{"compound": "rhombohedral Na2NiPdF6", "space_group": "R3", "method": "r2SCAN", "crystal density [g/cm³]": 4.29, "formation energy ΔE_cp relative to the most competing phases [meV/atom]": 18, "E_coh [eV per atom]": 3.92}